Computed values

1. V3Mn4Ga (R-3m), on the lattice of V3Mn4Si: r2SCAN meta-GGA (remark: doubtful) near-Fermi-level density of states (DOS, window half-width ≈ 0.2 eV) 0.483 states/eV per atom, spin polarization ratio near the Fermi energy -29.17 %, maximum spin magnetic moment on a single atom 1.956 μB
2. trigonal Ag4CuIn5 (P3m1): optB88-vdW near-Fermi-level density of states (DOS, window half-width ≈ 0.2 eV) 0.344 states/eV per atom
3. WPd2NiGe2 (P-4m2): AM05 near-Fermi-level density of states (DOS, window half-width ≈ 0.2 eV) 0.987 states/eV per atom
4. monoclinic Hf6C3N (C2): r2SCAN+SOC near-Fermi-level density of states (DOS, window half-width ≈ 0.2 eV) 0.380 states/eV per atom
5. tetragonal MgGeBi2 (P4/mmm), on the lattice of MgSnBi2: HSE06 hybrid DFT (remark: doubtful) near-Fermi-level density of states (DOS, window half-width ≈ 0.2 eV) 0.460 states/eV per atom, Fermi velocity averaged over the Fermi surface 9.986 10⁵ m/s
6. Ta3Al4 (Immm): DFT (PBEsol) near-Fermi-level density of states (DOS, window half-width ≈ 0.2 eV) 0.502 states/eV per atom
7. Cu4GeTe5 (R-3m), on the lattice of Sn4GeTe5: r2SCAN+rVV10 (remark: doubtful) near-Fermi-level density of states (DOS, window half-width ≈ 0.2 eV) 0.719 states/eV per atom
8. rhombohedral Cd3Sn2S2Te3 (R3m): DFT (PBEsol) near-Fermi-level density of states (DOS, window half-width ≈ 0.2 eV) 0.182 states/eV per atom